formula	functional	density of electronic states g(E) within roughly 0.4 eV on either side of the Fermi level [states/eV per atom]
cubic CoSe₂	GGA-PBE	0.752